Calculated properties

Within r²SCAN+rVV10 with HSE06 band edges, InAlSb₂ (space group I-42d) is found to have an n-type pinning energy below the conduction band minimum of -0.13 eV.
SrZr(PO4)2 (space group P-1) was studied in r²SCAN with HSE06 band edges, where its n-type pinning energy below the conduction band minimum equals 1.26 eV.
Within r²SCAN with HSE06 band edges, Ca₅Si₂N₆ (space group C2/m) is found to have an n-type pinning energy below the conduction band minimum of 0.53 eV.
Within r²SCAN with HSE06 band edges, K2Cd(SeO3)2 (space group R-3m) is found to have an n-type pinning energy below the conduction band minimum of 2.15 eV.
Within r²SCAN with HSE06 band edges, Ba₈In₈O₁₉ (space group Cm) is found to have an n-type pinning energy below the conduction band minimum of 0.13 eV.
CsSmSiS₄ (space group P2₁2₁2₁) was studied in r²SCAN+rVV10 with HSE06 band edges, where its n-type pinning energy below the conduction band minimum equals 0.42 eV.
Within r²SCAN+rVV10 with HSE06 band edges, Ba₃Sb₂S₇ (space group C2/c) is found to have an n-type pinning energy below the conduction band minimum of 1.20 eV.
InGa₃O₆ (space group Cm) was studied in r²SCAN with HSE06 band edges (remark: The perfect crystal gains by a distortion that a defect or a carrier set off in another calculation, so it is probably unstable at 0 K, and these numbers are for the undistorted form), where its n-type pinning energy below the conduction band minimum equals -0.66 eV.
ZrS₂ (zirconium disulphide) (space group P6₃mc) was studied in r²SCAN+rVV10 with HSE06 band edges, where its n-type pinning energy below the conduction band minimum equals -0.84 eV.
Within r²SCAN+rVV10 with HSE06 band edges, Mg₄ZnSe₅ (space group R3m) is found to have an n-type pinning energy below the conduction band minimum of -0.20 eV.
CuNbO₃ (space group P2₁/c) was studied in r²SCAN with HSE06 band edges, where its n-type pinning energy below the conduction band minimum equals 1.12 eV.
Within r²SCAN with HSE06 band edges, MgSeO4 (space group Pnma) (remark: only lower bounds) is found to have an n-type pinning energy below the conduction band minimum of 1.30 eV.